DFT results

Within PBE+D3(BJ), ordered SnS1.5Se0.5 (Pm) ((100) in-plane biaxial strain of +3%) is found to have a mean electron mass of 0.35 m_e.
A freestanding sheet of copper tungsten sulfide (uniaxial strain of +4% in the sheet plane, transverse to the shortest primitive vector, no Poisson relaxation) was studied in PBEsol, where its mean electron mass equals 1.22 m_e.
BiGaO3 (R3c) ((0001) in-plane biaxial strain of -1.5%) was studied in PBEsol, where its mean electron mass equals 0.58 m_e.
Within r²SCAN, titanium orthosilicate (F-43m) (using the GeSiO4 cell parameters) is found to have a mean electron mass of 3.10 m_e.